Calculated properties

According to r2SCAN+rVV10, TlS₃Br (P1̄, no. 2) has a Tl-site Vzz of 2.50 ×10²¹ V/m², an EFG asymmetry (Tl) of 0.76, a Br-site Vzz of -1.21 ×10²¹ V/m², an EFG asymmetry (Br) of 0.72, a modulus of the bromine nuclear quadrupole coupling e²Qq/h of 9.01 MHz and a highest ν_NQR(Br) of 4.87 MHz.
At the DFT-r2SCAN level, HfAgB (P-3m1) shows a Hf-site Vzz of 10.4 ×10²¹ V/m², an EFG asymmetry (Hf) of 0.00, a modulus of the hafnium nuclear quadrupole coupling e²Qq/h of 847 MHz, a highest ν_NQR(Hf) of 181 MHz, an Ag-site Vzz of -1.28 ×10²¹ V/m² and an EFG asymmetry (Ag) of 0.00.
At the DFT-r2SCAN level, NaNdO2 (I41/amd) shows a Na-site Vzz of 2.20 ×10²¹ V/m², an EFG asymmetry (Na) of 0.00, a modulus of the sodium nuclear quadrupole coupling e²Qq/h of 5.52 MHz, a highest ν_NQR(Na) of 2.76 MHz, an O-site Vzz of -1.64 ×10²¹ V/m² and an EFG asymmetry (O) of 0.79.
At the r2SCAN+rVV10 level, KAuSe2 (P4/mbm) shows a K-site Vzz of 0.51 ×10²¹ V/m², an EFG asymmetry (K) of 0.00, a modulus of the potassium nuclear quadrupole coupling e²Qq/h of 0.743 MHz, a highest ν_NQR(K) of 0.371 MHz, a Se-site Vzz of -38.2 ×10²¹ V/m² and an EFG asymmetry (Se) of 0.06.
At the DFT-r2SCAN level, Bi2MgO5 (Cmcm) shows a Bi-site Vzz of -17.4 ×10²¹ V/m², an EFG asymmetry (Bi) of 0.63, a modulus of the bismuth nuclear quadrupole coupling e²Qq/h of 177 MHz, a highest ν_NQR(Bi) of 28.5 MHz, a Mg-site Vzz of 1.12 ×10²¹ V/m² and an EFG asymmetry (Mg) of 0.50.
At the r2SCAN+U level, Na₂Cu(SO₄)₂·6H₂O (P2₁/c, no. 14) shows a Na-site Vzz of 0.96 ×10²¹ V/m², an EFG asymmetry (Na) of 0.96, a modulus of the sodium nuclear quadrupole coupling e²Qq/h of 2.42 MHz, a highest ν_NQR(Na) of 1.39 MHz, a Cu-site Vzz of -20.9 ×10²¹ V/m² and an EFG asymmetry (Cu) of 0.25.
At the DFT-r2SCAN level, ZnMg₁₄CaO₁₆ (P4/mmm, no. 123) shows a Ca-site Vzz of -3.98 ×10²¹ V/m², an EFG asymmetry (Ca) of 0.00, a modulus of the calcium nuclear quadrupole coupling e²Qq/h of 3.93 MHz, a highest ν_NQR(Ca) of 0.841 MHz, a Zn-site Vzz of 0.80 ×10²¹ V/m² and an EFG asymmetry (Zn) of 0.00.
At the DFT-r2SCAN level, Ag₂BaF₆ (C2/c, no. 15) shows an Ag-site Vzz of -9.27 ×10²¹ V/m², an EFG asymmetry (Ag) of 0.05, a Ba-site Vzz of 7.08 ×10²¹ V/m², an EFG asymmetry (Ba) of 0.32, a modulus of the barium nuclear quadrupole coupling e²Qq/h of 40.4 MHz and a highest ν_NQR(Ba) of 20.6 MHz.
According to DFT-r2SCAN, MgCrRh4In2 (P4/mmm) has a Mg-site Vzz of -0.08 ×10²¹ V/m², an EFG asymmetry (Mg) of 0.70, a modulus of the magnesium nuclear quadrupole coupling e²Qq/h of 0.362 MHz, a highest ν_NQR(Mg) of 0.101 MHz, a Cr-site Vzz of 0.42 ×10²¹ V/m² and an EFG asymmetry (Cr) of 0.95.
At the DFT-r2SCAN level, Nb₂MgBa₃O₉ (P3̄m1, no. 164) shows a Mg-site Vzz of -0.111 ×10²¹ V/m², an EFG asymmetry (Mg) of 0.00, a modulus of the magnesium nuclear quadrupole coupling e²Qq/h of 0.533 MHz, a highest ν_NQR(Mg) of 0.160 MHz, a Nb-site Vzz of 0.91 ×10²¹ V/m² and an EFG asymmetry (Nb) of 0.00.
According to DFT-r2SCAN, LaCrOS2 (Pnma) has a La-site Vzz of 9.86 ×10²¹ V/m², an EFG asymmetry (La) of 0.36, a modulus of the lanthanum nuclear quadrupole coupling e²Qq/h of 49.1 MHz, a highest ν_NQR(La) of 10.4 MHz, a Cr-site Vzz of -4.20 ×10²¹ V/m² and an EFG asymmetry (Cr) of 0.26.
At the DFT-r2SCAN level, RuK₂ONCl₅ (Pnma, no. 62) shows a K-site Vzz of 0.70 ×10²¹ V/m², an EFG asymmetry (K) of 0.59, a modulus of the potassium nuclear quadrupole coupling e²Qq/h of 1.03 MHz, a highest ν_NQR(K) of 0.542 MHz, a Ru-site Vzz of 4.05 ×10²¹ V/m² and an EFG asymmetry (Ru) of 0.19.
According to DFT-r2SCAN, CoYGe₂ (Immm, no. 71) has a Co-site Vzz of -3.71 ×10²¹ V/m², an EFG asymmetry (Co) of 0.59, a modulus of the cobalt nuclear quadrupole coupling e²Qq/h of 37.7 MHz and a highest ν_NQR(Co) of 7.77 MHz.
At the r2SCAN+rVV10 level, C₇H₃NO₅W (P2₁/c, no. 14) shows a W-site Vzz of 16.4 ×10²¹ V/m², an EFG asymmetry (W) of 0.08, a N-site Vzz of -4.50 ×10²¹ V/m², an EFG asymmetry (N) of 0.03, a modulus of the nitrogen nuclear quadrupole coupling e²Qq/h of 2.22 MHz and a highest ν_NQR(N) of 1.69 MHz.
According to DFT-r2SCAN, LaNi2GaN (Cmcm) has a N-site Vzz of 2.81 ×10²¹ V/m², an EFG asymmetry (N) of 0.27, a modulus of the nitrogen nuclear quadrupole coupling e²Qq/h of 1.39 MHz and a highest ν_NQR(N) of 1.14 MHz.
According to DFT-r2SCAN, In₂Ni₃Mg (P6/mmm, no. 191) has a Mg-site Vzz of 3.32 ×10²¹ V/m², an EFG asymmetry (Mg) of 0.00, a modulus of the magnesium nuclear quadrupole coupling e²Qq/h of 16.0 MHz, a highest ν_NQR(Mg) of 4.80 MHz, a Ni-site Vzz of -2.67 ×10²¹ V/m² and an EFG asymmetry (Ni) of 0.52.
At the r2SCAN+U+rVV10 level, PdMn₂Cl₈ (C2/m, no. 12) shows a Mn-site Vzz of -1.31 ×10²¹ V/m², an EFG asymmetry (Mn) of 0.42, a modulus of the manganese nuclear quadrupole coupling e²Qq/h of 10.5 MHz and a highest ν_NQR(Mn) of 3.04 MHz.
According to DFT-r2SCAN, ordered FeSb₀.₅As₁.₅ (Pm, no. 6) has a Sb-site Vzz of -27.9 ×10²¹ V/m², an EFG asymmetry (Sb) of 0.25, a modulus of the antimony nuclear quadrupole coupling e²Qq/h of 366 MHz and a highest ν_NQR(Sb) of 109 MHz.
At the DFT-r2SCAN level, Ti2Fe2Pt2GaAl (P-4m2) shows an Al-site Vzz of 0.14 ×10²¹ V/m², an EFG asymmetry (Al) of 0.61, a modulus of the aluminum nuclear quadrupole coupling e²Qq/h of 0.503 MHz and a highest ν_NQR(Al) of 0.142 MHz.
According to DFT-r2SCAN, VTiLa₂S₆ (P2₁/c, no. 14) has a La-site Vzz of -6.51 ×10²¹ V/m², an EFG asymmetry (La) of 0.44, a modulus of the lanthanum nuclear quadrupole coupling e²Qq/h of 32.4 MHz, a highest ν_NQR(La) of 6.80 MHz, a Ti-site Vzz of 2.05 ×10²¹ V/m² and an EFG asymmetry (Ti) of 0.85.
According to DFT-r2SCAN, SnBiF₅ (Cm, no. 8) has a Bi-site Vzz of -11.9 ×10²¹ V/m², an EFG asymmetry (Bi) of 0.26, a modulus of the bismuth nuclear quadrupole coupling e²Qq/h of 121 MHz, a highest ν_NQR(Bi) of 20.1 MHz, a Sn-site Vzz of -9.99 ×10²¹ V/m² and an EFG asymmetry (Sn) of 0.15.
At the r2SCAN+rVV10 level, SnAg₂CeBr₈ (P2/m, no. 10) shows an Ag-site Vzz of 3.22 ×10²¹ V/m², an EFG asymmetry (Ag) of 0.19, a Sn-site Vzz of -6.36 ×10²¹ V/m² and an EFG asymmetry (Sn) of 0.32.
According to DFT-r2SCAN, ScBC (Immm, no. 71) has a Sc-site Vzz of -0.81 ×10²¹ V/m², an EFG asymmetry (Sc) of 0.77, a modulus of the scandium nuclear quadrupole coupling e²Qq/h of 4.30 MHz, a highest ν_NQR(Sc) of 0.863 MHz, a B-site Vzz of 0.42 ×10²¹ V/m² and an EFG asymmetry (B) of 0.30.
At the r2SCAN+U level, tetragonal MnCaO₃ shows a Ca-site Vzz of -3.18 ×10²¹ V/m², an EFG asymmetry (Ca) of 0.01, a modulus of the calcium nuclear quadrupole coupling e²Qq/h of 3.14 MHz, a highest ν_NQR(Ca) of 0.672 MHz, a Mn-site Vzz of 1.38 ×10²¹ V/m² and an EFG asymmetry (Mn) of 0.47.